r2SCAN on HSE06 geometries run on corundum (aluminum oxide), Zn–vacancy complex (Zn_{Al}–V_{O}), charge +2, spin 1/2, about C1 symmetry, nucleus: Al with 6 O at 1.84 to 2.00 Å, 1.87 Å from the atom with the most spin (remark: the isotropic part lacks core polarization) finished: ²⁷Al isotropic hyperfine coupling constant = -9.75 MHz, ²⁷Al anisotropic hyperfine constant b (A∥ = a + 2b) = -0.39 MHz
DFT-HSE06 run on wurtzite aluminum nitride, Ca–Zr complex (Ca_{Al}–Zr_{Al}), charge -1, spin 1/2, about Cs symmetry, nucleus: Al with 4 N at 1.87 to 1.92 Å, 3.0 Å from the atom with the most spin (remark: the isotropic part lacks core polarization) finished: ²⁷Al isotropic hyperfine coupling constant = 33.2 MHz, ²⁷Al anisotropic hyperfine constant b (A∥ = a + 2b) = 0.60 MHz